Calculated properties

- HF(ads) → F(ads) + H(ads) on Mo(110) at 11.6 nm⁻² C precoverage, lateral cell area: 1.12 nm²: optB88-vdW//rev-vdW-DF2 (remark: the same calculation in rev-vdW-DF2 missed its lab check on clean surfaces' barriers; the surface itself rearranges; the layer rearranges into a lower form than its reference; an adsorbed state may be short-lived; the layer has a lower arrangement that the search missed; counts from the reactant's rearranged layer; the search may have missed a lower arrangement of the layer; may include a further rebuilding of the surface) activation energy from the adsorbed reactant 0.45 eV
- surface reaction Rh(CH2CHCH2)(CO)_ads → Rh(CO)_ads + CH2CHCH2_ads at the Al/Rh-terminated (110) surface of RhAl: RPBE//rev-vdW-DF2 (remark: close to its periodic image, so may depend on the cell's size) activation energy from the adsorbed reactant 1.29 eV
- CH3C(C)C(CH2)(CH3)O* → CH3C(C)C(CH)(CH3)O* + H* on Ru(0001): RPBE//rev-vdW-DF2 activation energy from the adsorbed reactant 0.63 eV
- CH3N(CH2)NH2* → CH2N(CH2)NH2* + H* on Cu(111): RPBE//rev-vdW-DF2 activation energy from the adsorbed reactant 0.81 eV
- surface reaction Co(CH3N(CH3)CH2CHN(CH3)CH3)Cl2(ads) → CoCl2(ads) + CH3N(CH3)CH2CHN(CH3)CH3(ads) on CoAl(110) with mixed Al/Co termination: r2SCAN+rVV10//rev-vdW-DF2 (remark: the same calculation in rev-vdW-DF2 missed its lab check; the energy of spin polarization is rev-vdW-DF2's; the barrier may be far too high, as the path may not begin at the reactant's lowest pose; the slab's lower magnetic state isn't used) activation energy from the adsorbed reactant 1.05 eV
- AlBr2I(ads) → AlBrI(ads) + Br(ads) on Al-terminated Al3Ti(110): rev-vdW-DF2 (remark: this method missed its lab check) activation energy from the adsorbed reactant 0.09 eV, apparent activation energy relative to the gas-phase reactant -2.20 eV
- the reaction SiClOC(CH3)(CHC(CH3)(O))* → acac* + SiCl* on Si-terminated PtSi(011) (axes b < a < c), acac: acetylacetonate: optB88-vdW//rev-vdW-DF2 (remark: the same calculation in rev-vdW-DF2 missed its lab check; the barrier may be too low, as DFT didn't follow the whole path) activation energy from the adsorbed reactant 1.67 eV
- the reaction SiF3CH3* → SiF2CH3* + F* on Ir(111): rev-vdW-DF2 (remark: this method missed its lab check) activation energy from the adsorbed reactant 1.11 eV, apparent activation energy relative to the gas-phase reactant 0.81 eV
- reaction Ni(dmap)* → Ni(CH3N(CH3)CH2C(CH3)O)* + H* on Si-terminated NiSi2(111), dmap: 1-dimethylamino-2-propoxide: rev-vdW-DF2 (remark: this method missed its lab check; the barrier may be too low, as DFT didn't follow the whole path) activation energy from the adsorbed reactant 1.47 eV
- surface reaction SiI3N(C(CH3)(NCH(CH3)2))(CH(CH3)2)(ads) → iPr-amd(ads) + SiI3(ads) on the Co/Si termination of CoSi(100), iPr-amd: N,N'-diisopropylacetamidinate: rev-vdW-DF2 (remark: this method missed its lab check; an adsorbate has partly split; a lower, chelated state may have been missed; only an estimate, as no saddle converged) activation energy from the adsorbed reactant 1.87 eV
- NiSi(010) surface step CH2C(CH)N(ad) → CH2CCH(ad) + N(ad) (Ni/Si-terminated, cell edges b < a < c): RPBE//rev-vdW-DF2 activation energy from the adsorbed reactant 1.33 eV
- the reaction SiCl2N(CH3)2* → SiClN(CH3)2* + Cl* on Si-terminated hexagonal MoSi2(10-11): r2SCAN+rVV10//rev-vdW-DF2 (remark: the same calculation in rev-vdW-DF2 missed its lab check) activation energy from the adsorbed reactant 0.40 eV
- elementary step Hf(NH)I4* → Hf(NH)I3* + I* at the Hf/N-terminated (100) surface of HfN: rev-vdW-DF2 (remark: this method missed its lab check; the program warned about an electronic state) activation energy from the adsorbed reactant 0.33 eV
- reaction cyclo[CCCCHCHCH]* → CCHCHCHCC* on Si-terminated tetragonal WSi2(112): rev-vdW-DF2 (remark: this method missed its lab check; the barrier may be too low, as DFT didn't follow the whole path) activation energy from the adsorbed reactant 2.91 eV
- surface reaction SiHBr2_ads → SiBr2_ads + H_ads on C54-type TiSi2(131) terminated by both Si and Ti atoms (axis convention a < b < c): RPBE//rev-vdW-DF2 (remark: a reactant or product has no intact minimum) activation energy from the adsorbed reactant 0.63 eV
- reaction Al(CH3CH(CH2)CH3)3* → Al(CH3CH(CH2)CH3)2* + CH3CH(CH2)CH3* on Al-terminated θ-CuAl2(001) precovered with 1.1 acac per nm², 1.83 nm² cell, acac: acetylacetonate: r2SCAN+rVV10//rev-vdW-DF2 (remark: the same calculation in rev-vdW-DF2 missed its lab check on clean surfaces' barriers; the surface itself rearranges; the barrier may be too high, as the path starts above the reactants' lowest state; the layer rearranges into a higher form than its reference, and a lower one may exist) activation energy from the adsorbed reactant 0.60 eV